DFT results

HSE06 on r2SCAN+rVV10 geometries gives cation-deficient rocksalt GaN with 18.8% Hf and 6.25% compensating vacancies on the cation sublattice (zero pressure, one Ga36Hf9N48 SQS) (remark: not checked against measurements) a highest filled level relative to the wurtzite phase's (aligned at the anions) of -0.86 eV and a lowest empty level relative to the wurtzite phase's (aligned at the anions) of -0.01 eV.

r2SCAN+rVV10 + harmonic transition-state theory on rescaled r2SCAN geometries and vibrations predicts that F migration by the interstitial mechanism in CoAl in Pm-3m (remark: not checked against measurements; run without spin, though r2SCAN would give the crystal moments; most of the impurity would be trapped at vacancies, so a measured diffusivity would be lower) has a log10 of the diffusivity in m²/s (100 °C) of -10.0, a log10 of the diffusivity in m²/s (400 °C) of -8.7, a log10 of the diffusivity in m²/s (800 °C) of -8.0, an activation energy of diffusion (Arrhenius slope at 400 °C) of 0.23 eV and a log10 of the diffusion prefactor D0 in m²/s (400 °C) of -6.9.

r²SCAN gives the O atom occupying a grain-boundary interstice in hcp Ru, asymmetric 22° boundary, (10 -9 -1 7)/(5 -11 6 7) (rank 2 among 136 sites, lowest MLIP energy first, solute density 0.84 nm⁻²) (remark: not checked against measurements) a segregation energy from its most stable site in bulk Ru (negative if bound) of -2.48 eV.

ωB97M-V//ωB97X-D3(BJ) gives the gas-phase ion-pair formation e⁻ + PF2Br → PFBr⁺ + F⁻ + e⁻ (remark: not checked against measurements) a thermochemical threshold energy at 0 K of 10.47 eV.

ωB97X-D3(BJ) gives gaseous PtCl (name: platinum monochloride) a zero-point energy of 0.024 eV and a harmonic wavenumber of 392 cm-1.

r2SCAN on r2SCAN+rVV10 geometries gives a C atom (bonded to 3 H and C) of intact adsorbed BuSH on pristine Mo(110) (0.89 nm⁻² coverage) (remark: at best metastable, as a reacted form is lower; the hole is probably overscreened in this small cell) a Bader charge of C (with the core hole, counting its charge) of -1.12 e and an adsorbate's gain of Bader electrons with the core hole (which overstates the charge transfer) of 0.38.

r2SCAN on r2SCAN+rVV10 geometries gives an N atom (bonded to C and N, and to Ti of the surface) of intact adsorbed 1,2,4-triazole on bare TiN(100) (coverage 0.86 per nm²) a Bader charge of N (ground state) of -0.81 e, a Bader charge of N (with the core hole, counting its charge) of -0.88 e and an adsorbate's gain of Bader electrons with the core hole (which overstates the charge transfer) of 0.93.

RPBE + transition-state theory with r2SCAN vibrations predicts that V_Co-V_Si divacancy in CoSi in #198 (remark: the same calculation in r2SCAN missed its lab check on diffusion in compounds; a lower path may exist) has a log10 of the defect's own diffusion coefficient in cm²/s at 300 °C of -13.9.

CCSD(T)//ωB97X-D3(BJ) gives the gas-phase ion-pair formation e⁻ + tBuSH → tBu⁺ + SH⁻ + e⁻ (parent molecule: tert-butanethiol) (remark: not checked against measurements) a thermochemical threshold energy at 0 K of 7.63 eV.

r2SCAN+rVV10 gives ZrO2 in the tetragonal P42/nmc structure with Sr replacing 6.25% of the cations, charge-balanced by vacancies on 3.12% of the O sites (εxx = εyy = 0% referred to the polar phase's (111) plane, this phase's own lowest-energy orientation, one SQS realization, Zr30Sr2O62) a mean Born effective charge of Sr of 2.56 e, a mean Born effective charge of Zr of 5.38 e and a mean Born effective charge of O of -2.69 e.

ωB97M-V//ωB97X-D3(BJ) predicts that SiF3(NH3)⁺ → NH3⁺ + SiF3 (gas phase) (remark: not checked against measurements) has a dissociation energy at 0 K of 5.15 eV.

r2SCAN + Boltzmann transport gives Ru2B3 in P63/mmc (remark: this method missed its lab check) a phonon-limited resistivity at 295 K (along a) of 4.23 μΩ cm, a phonon-limited resistivity at 295 K (along c) of 8.29 μΩ cm and a phonon-limited resistivity at 295 K (averaged over directions) of 5.05 μΩ cm.

r2SCAN-D4//ωB97X-D3(BJ) predicts that the gas-phase dissociative electron attachment e⁻ + Hnacnac → nacnac⁻ + H (parent molecule: N,N'-dimethyl-2,4-pentanediimine (enamine), nacnac: the neutral radical of the N,N'-dimethyl-2,4-pentanediiminato ligand) (remark: not checked against measurements) has a thermochemical threshold energy at 0 K of 2.07 eV.

rev-vdW-DF2 predicts that the band of the bend of OH bonded to Ga (6 modes per cell) on GaAs(110), with one OH on each top Ga and one H on each top As (1.4 nm² cell) (remark: not checked against measurements) has an infrared intensity (per cell, field normal to the surface) of 91 km/mol.

r2SCAN+rVV10 gives polar orthorhombic ZrO2 with Ti substituting for 6.25% of the cations ((111) film, +2% biaxial strain, Zr30Ti2O64 SQS cell, homogeneous polarization switching via the tetragonal phase) a volume per cation site (at the transition state) of 34.30 Å³ and a calculated band gap (at the transition state) of 3.55 eV.

r2SCAN + dilute-defect thermodynamics gives antisite Al on the Ca sublattice (Al(Ca)) in Al2Ca in #227 (remark: not checked against measurements) an effective formation energy at low temperature (stoichiometric crystal) of 1.36 eV.